Calculated properties

| crystal | case | functional | remark | number of contacts per unit area between film N and electrode Mo atoms [per nm²] | shortest distance from a film nitrogen atom to an electrode molybdenum atom [Å] | average N(film)–Mo(electrode) contact distance [Å] | number of contacts per unit area between film Sc and electrode Mo atoms [per nm²] | shortest distance from a film scandium atom to an electrode molybdenum atom [Å] | average Sc(film)–Mo(electrode) contact distance [Å] |
|---|---|---|---|---|---|---|---|---|---|
| a shorted capacitor of wurtzite Al0.67Sc0.33N (0001) between Mo(110) electrodes | 8 cation planes thick, ordered alloy with zigzag chains of the rarer cation, bcc Mo strained to fit the film, abrupt single-domain model, with 1 N added for each outermost cation at its top interface, polarized toward the top interface, at the interface that the polarization points toward | r2SCAN+rVV10 | not checked against measurements | 33.8 | 1.93 | 2.07 | 10.9 | 3.25 | 3.54 |